First-principles data

Formula; Symmetry; System; Method; Remark; Result
hydroxylated α-Al2O3(1-102), with 4.1 terminal OH and 4.1 bridging OH per nm², after adsorbing 4.9 HF per nm²; -; periodic surface cell, 1.22 nm² in area; r²SCAN+rVV10; "from a provisional projection; the starting surface has a lower form"; "mean H-O ICOHP (added H bonded to 1 O) -9.00 eV; mean H-O bond order ICOBI (added H bonded to 1 O) 0.72"
pre-reactive complex for the protonolysis reaction NbCl5 + PH3 → Nb(PH2)Cl4 + HCl in the gas phase; -; singlet state; ωB97X-D3(BJ); -; "Nb-Cl distance (bond that the reaction breaks) 2.32 Å; Nb-Cl Mayer bond order (bond that the reaction breaks) 1.10; H-P distance (bond that the reaction breaks) 1.41 Å; H-P Mayer bond order (bond that the reaction breaks) 0.95; Nb-P distance (bond that the reaction forms) 2.65 Å; Nb-P Mayer bond order (bond that the reaction forms) 0.61"
TaF5 adsorbed on Al-terminated Al3Ta(110) precovered with 2.9 I per nm²; -; slab area 1.4 × 10⁻¹⁴ cm² per cell; rev-vdW-DF2; "this method missed its lab check on clean surfaces; an adsorbed state may be short-lived"; "adsorption energy (negative if bound) -2.07 eV; change in adsorption energy from the clean surface (positive if weaker) 0.14 eV"
fluorinated bixbyite Y2O3(111), with 3.1 bridging F per nm²; -; "O atom (in CHO2; bonded to C, and to Y of the surface) of reacted HCOOH (split into CHO2 (on Y) and H (on O)), coverage 0.52 per nm²"; HSE06 ΔSCF on r²SCAN+rVV10 geometries; "its lab check passed, but had no case like this; other products may be lower"; "core-level O 1s binding energy (from the vacuum level of the adsorbate-free surface, calibrated to one measured line) 537.02 eV; core-level O 1s binding-energy shift (relative to the substrate's own line) 3.10 eV"
formation of CH3NCH* and H* from adsorbed CH3NCH2 on (010)-oriented ScSi with Sc/Si surface termination (Miller indices for c < a < b); -; -; rev-vdW-DF2; this method missed its lab check; "activation barrier from the adsorbed reactant 0.72 eV; energy of the transition state relative to the gas-phase reactant -1.02 eV"
wurtzite AlN; P63mc; aluminum-site chromium (Cr_Al), total magnetization (μB): 2 for q = +1, 3 for q = 0; HISS; "from an extrapolated curve; such barriers missed their lab check, and real ones can be far lower"; classical capture barrier from the configuration-coordinate curves (electron capture at charge +1) 2.43 eV
an O vacancy near the interface of SiO2 on 4H-SiC(11-20); -; 1.2 Å into the amorphous SiO2 from interface 1, total charge 0, reaction: Si-Si + H2 → Si-H + H-Si; HSE; "one path at one site in one model; not checked against measurements"; "energy of the initial state relative to the neutral site alone and H2 in the gas 0.06 eV; energy of the transition state relative to the neutral site alone and H2 in the gas 1.66 eV; energy of the final state relative to the neutral site alone and H2 in the gas -0.55 eV"
the aqueous cleavage of the Ti-N bond of Ti(OH)3-NHTi(OH)3 (a cluster model of the oxidised surface of a nitride of Ti) by two HF; -; 3 further explicit waters, etchant at 1 mol/L, its parts already together, a path on which the metal first binds the new group; r²SCAN-D4/SMD//B3LYP-D4; "this method missed its lab check; includes the metal's uptake of water; the metal may hold too few waters; forms with a further bridge, which can be much lower, were left out"; Gibbs energy of the product complex relative to the separated reactants (25 °C) -174.8 kJ/mol
product complex of the gas-phase protolysis NiCp(NO) + HCl → NiCl(NO) + CpH; -; singlet state; PBE0-D3(BJ)//ωB97X-D3(BJ); "not checked against measurements; spin-contaminated"; enthalpy at 298 K relative to the separated reactants -12.4 kJ/mol
3C-SiC; -; carbon-site calcium (Ca_C), relaxed off-site Ca configuration, +2 charge state; r²SCAN; -; "on-site force constant of Ca (softest direction) 5.3 eV/Å²; on-site force constant of Ca (intermediate direction) 14.6 eV/Å²; on-site force constant of Ca (stiffest direction) 23.0 eV/Å²"
gas-phase protolysis TaH3Cp2 + HBr → TaH2Cp2Br + H2; -; -; ωB97X-D3(BJ); -; "activation entropy at 298 K and 1 bar (from separated reactants, singlet path) -123.5 J/(mol K); zero-point contribution to the activation enthalpy (from separated reactants, singlet path) 4.3 kJ/mol"
the reaction CH3CCC(CH3)O* → CH3CCCCH3* + O* on Co/Si-terminated CoSi2(110); -; -; optB88-vdW//rev-vdW-DF2; "the same calculation in rev-vdW-DF2 missed its lab check; the saddle has no imaginary mode on a rigid slab"; "activation barrier from the adsorbed reactant 0.85 eV; energy of the transition state relative to the gas-phase reactant -2.27 eV"
In-Ga-Zn oxide (amorphous, 1:1:4 metal atomic ratio); -; Zn atom (bonded to 4 O at 1.90 to 2.02 Å), quenched sample no. 5, free of defects; r²SCAN with semicore states; "such values missed their lab check; a learned potential made the glass"; quadrupole coupling C_Q of ⁶⁷Zn 18.0 MHz
the gas-phase protolysis RuF5 + (CH3)2NNH2 → Ru(CH3N(CH3)NH)F4 + HF; -; -; ωB97X-D3(BJ); -; "Ru-F distance (reacting bond in the first reactant) 1.83 Å; Ru-F Mayer bond order (reacting bond in the first reactant) 0.89; Hirshfeld charge on the Ru in the first reactant 1.02 e; H-N distance (reacting bond in the second reactant) 1.01 Å; H-N Mayer bond order (reacting bond in the second reactant) 0.99"
aqueous cleavage of the Si-O bond of SiF3-OAl(OH)3⁻ (a cluster model of a silicate of Al) by water (helped by H3PO4); -; associative pathway, 3 additional explicit waters, etchant concentration 1 mol/L; r²SCAN-D4/SMD//B3LYP-D4; "this method missed its lab check; includes the metal's uptake of water; the metal may hold too few waters; forms with a further bridge, which can be much lower, were left out"; "Gibbs energy of the third intermediate relative to the separated reactants (adduct, 25 °C) -12.0 kJ/mol; Gibbs energy of the fourth intermediate relative to the separated reactants (adduct, 25 °C) -7.4 kJ/mol; Gibbs energy of the product complex relative to the separated reactants (25 °C) -9.8 kJ/mol"
hydrolysis of the Al–N bond in the AlN cluster model Al(NH2)2(NH3)-NHAl(NH2)2(NH3) by H2O in aqueous solution; -; pure-water hydrolysis, 3 explicit water molecules added; ωB97M-V/SMD//B3LYP-D4; "this method missed its lab check; includes the metal's uptake of water; the metal may hold too few waters; forms with a further bridge, which can be much lower, were left out"; "Gibbs energy of the reactant complex relative to the separated reactants (25 °C) -205.2 kJ/mol; Gibbs energy of the transition state relative to the separated reactants (Al-N breaks, 25 °C) -172.1 kJ/mol; Gibbs energy of the product complex relative to the separated reactants (25 °C) -220.4 kJ/mol"
O split-off from surface-bound RuO(chd) on Ru(10-11), leaving Ru(chd)* and O*; -; chd: 1,3-cyclohexadiene; harmonic transition-state theory on RPBE//rev-vdW-DF2; an adsorbate's ring lies on the surface, and has nearly left its metal; log10 of the backward rate constant in s⁻¹ (300 °C, per site at unit coverages) 9.3
wurtzite GaN; -; iron-nitrogen pair (Fe_Ga–N_i), charge +2, spin 2, about C1 symmetry, nucleus: Ga with 4 N at 1.93 to 1.97 Å, 3.19 Å from the atom with the most spin; HSE; may be spin-contaminated; "quadrupole coupling eQVzz/h of ⁶⁹Ga 8.34 MHz; field-gradient asymmetry η 0.84; net spin on the atom (in its Voronoi cell) 0.009 electrons; net s spin on the atom (in its PAW sphere) 0.002 electrons; net p spin on the atom (in its PAW sphere) 0.005 electrons; net d spin on the atom (in its PAW sphere) 0.003 electrons"
gas-phase ion-pair formation e⁻ + AlCl2(NHtBu) → AlCl(NHtBu)⁺ (rearranged) + Cl⁻ + e⁻; -; -; CCSD(T)//ωB97X-D3(BJ); not checked against measurements; thermochemical threshold energy at 0 K 8.14 eV
amorphous Al2O3 on monolayer MoS2; -; "O atom (bonded to 2 Al at 1.71 to 1.72 Å with an angle of 116°; 0.0 Å from the defect's centre; 1.1 Å into the amorphous Al2O3 from the interface) at an O dangling bond (backed by two Al) (charge -1; 1.1 Å into the amorphous Al2O3 from the interface) in a stack"; HSE06 on HSE06+D3(BJ) geometries; "one small model of the interface; includes a wider rearrangement of the stack"; intrinsic-atomic-orbital (IAO) charge of O (ground state) -0.97 e
(NH2 + H)/Si(100)-(2×1) (one pair per dimer, all NH2 on one side of the row); -; "Si atom (in H2ISi; bonded to 2 H and I, and to N of the surface) of reacted SiH2I2 (split into H2ISi (on N) and I (with no bond to the surface)), surface coverage 0.85 nm⁻²"; r²SCAN on r²SCAN+rVV10 geometries; other products may be lower; "Bader charge of Si (ground state) 2.58 e; Bader charge of Si (with the core hole, counting its charge) 1.60 e; adsorbate's gain of Bader electrons with the core hole (which overstates the charge transfer) 0.38"
Mo(111) slab with a single Mn-for-Mo substitution at 5.2 Å depth; -; -; r²SCAN+rVV10 on rescaled rev-vdW-DF2 geometries; the same calculation in rev-vdW-DF2 missed its lab check on pure metals; substitution energy (Mn taken from a free Mn atom, Mo returned to solid Mo) -2.79 eV
monoclinic ZrO2; P21/c; Cl on O's site next to Ta on Zr's site, charge +1, spin 1/2, on the O site with 3 Zr at a mean 2.09 Å, about C1 symmetry, nucleus: Zr with 7 O at 2.04 to 2.32 Å, 4.0 Å from the atom with the most spin; HSE; "hardly checked against measurements for such a metal; the isotropic part is numerically unsure by about 3 MHz; the isotropic part lacks core polarization"; isotropic ⁹¹Zr hyperfine coupling a 4.04 MHz
Al impurity at the coincidence-matched Ru(0001)/bilayer-graphene heterointerface; -; solute on the most compressed Ru site, 0.82 nm² per solute atom, 13:16 surface-cell match, 13.9° rotation, graphene strain -1% and -1%; r²SCAN+rVV10; "not checked against measurements; an idealized interface, with no sites tried inside the graphene"; segregation energy from a substitutional site in bulk Ru (negative if bound) -0.36 eV